Simulation summary

Formula  System  Theory  Remark  Result
bare (110) face of tungsten  tetraisopropoxohafnium adsorbed on a full inhibitor layer of butanethiol (bound by BuSH → C4H9S* + ½ H2; 6.1 per nm²), simulation cell cross-section 1.48 nm²  transition-state theory on optB88-vdW//r²SCAN+rVV10  not checked against measurements; with estimated vibrations  log10 of the first-order rate constant for molecular desorption in s⁻¹ at 150 °C 9.1; log10 of the first-order rate constant for molecular desorption in s⁻¹ at 250 °C 11.2; log10 of the first-order rate constant for molecular desorption in s⁻¹ at 350 °C 12.6
α-cristobalite SiO2(101) with 4.9 single silanols per nm²  reaction O-H* + Hf(MeCp)2Me(OMe) → O-Hf(MeCp)2Me* + MeOH (Hf(MeCp)2Me(OMe) = methoxo(methyl)bis(methylcyclopentadienyl)hafnium), 1.63 nm² cell, gas at 10 Pa  transition-state theory on rev-vdW-DF2//r²SCAN+rVV10  this method missed its lab check on sticking probabilities  log10 of the net rate per site in s⁻¹ at 150 °C, ignoring competing reactions 2.6; log10 of the net rate per site in s⁻¹ at 250 °C, ignoring competing reactions 1.2; log10 of the net rate per site in s⁻¹ at 350 °C, ignoring competing reactions 0.2; log10 of the net rate per site in s⁻¹ at 450 °C, ignoring competing reactions -0.5
HfO$_{2}$ (amorphous, 6.7 surface F per nm²)  tetrakis(ethylmethylamido)hafnium adsorbed, surface cell area 1.19 nm², p = 10 Pa  transition-state theory on rev-vdW-DF2//r²SCAN+rVV10  not checked against measurements; crowded by its periodic images; one patch of a glass that a learned potential made; the slab has a lower form  log10(equilibrium coverage) of the molecularly adsorbed species at 250 °C, as a fraction of sites and with reactions neglected -0.2
bare Mo(110) versus 4H-SiC(0001), with one H on each top Si atom  initial uptake of MoCl5 with no inhibitor, precursor partial pressure 10 Pa  transition-state theory on rev-vdW-DF2//r²SCAN+rVV10 (no better than guessing on published processes)  this method missed its lab check on sticking probabilities; first steps on ideal surfaces, not a film's selectivity; the limits are for a further step that takes 1 s or no time; this approach missed its lab check on selectivity; uptake on H-terminated SiC is rough; uptake on Mo(110) may be too high  lower limit of log10 of the uptake rate on Mo(110) over that on H-terminated SiC at 250 °C 15.4; lower limit of log10 of the uptake rate on Mo(110) over that on H-terminated SiC at 400 °C 13.0; lower limit of log10 of the uptake rate on Mo(110) over that on H-terminated SiC at 550 °C 11.4; upper limit of log10 of the uptake rate on Mo(110) over that on H-terminated SiC at 250 °C 21.9; upper limit of log10 of the uptake rate on Mo(110) over that on H-terminated SiC at 400 °C 18.0; upper limit of log10 of the uptake rate on Mo(110) over that on H-terminated SiC at 550 °C 15.5
bare Ru(0001)  bis(ethylcyclopentadienyl)ruthenium adsorbed on a full inhibitor layer of benzenethiol (bound by PhSH → C6H5S* + ½ H2; 1.9 per nm²), 1.57 nm² cell  transition-state theory on optB88-vdW//r²SCAN+rVV10  not checked against measurements; with estimated vibrations  Arrhenius activation energy of molecular desorption at 250 °C 0.81 eV; log10 of the first-order rate constant for molecular desorption in s⁻¹ at 150 °C 8.6; log10 of the first-order rate constant for molecular desorption in s⁻¹ at 250 °C 10.5; log10 of the first-order rate constant for molecular desorption in s⁻¹ at 350 °C 11.7
bare Cu(111)  reaction HfCl4 → HfCl3* + Cl* at a full inhibitor layer of CF3C2H4SH (bound by CF3C2H4SH → C3H4SF3* + ½ H2; 6.1 per nm²), less one molecule per cell,, 1.48 nm² cell, gas at 10 Pa  transition-state theory on optB88-vdW//r²SCAN+rVV10  not checked against measurements; the inhibitors move aside, over an unknown barrier; the product can fall back, so it assumes a further step that takes 1 s; the reference layer relaxed to a lower form; the top may be a constrained point on the way into the layer; with estimated vibrations  log10 of the net rate per site in s⁻¹ at 150 °C, ignoring competing reactions -25.9; log10 of the net rate per site in s⁻¹ at 250 °C, ignoring competing reactions -23.3; log10 of the net rate per site in s⁻¹ at 350 °C, ignoring competing reactions -21.4
bare TiN(100)  reaction Ru(EtCp)2 → C14H17Ru* + H* (by C-H scission, on the surface's metal atoms; Ru(EtCp)2 = bis(ethylcyclopentadienyl)ruthenium) at a full inhibitor layer of (dimethylamino)dimethyl(octyl)silane (bound by SiMe2(nOct)(NMe2) → SiC12H28N* + ½ H2; 1.1 per nm²), 1.78 nm² cell, gas at 10 Pa  transition-state theory on optB88-vdW//r²SCAN+rVV10  not checked against measurements; with estimated vibrations  base-10 logarithm of the reverse rate coefficient in s⁻¹ at 250 °C 11.4; log10 of the reactive sticking coefficient at 250 °C -13.6
β-Si3N4(0001) with 6.0 OH and 6.0 NH per nm², carrying the product of O-H* + Ru(cymene)(chd) → O-Ru(cymene)(chd·H)*  H2 adsorbed, 1.50 nm² cell  transition-state theory on rev-vdW-DF2//r²SCAN+rVV10  not checked against measurements; the slab has a lower form  log10 of the first-order rate constant for molecular desorption in s⁻¹ at 450 °C 13.1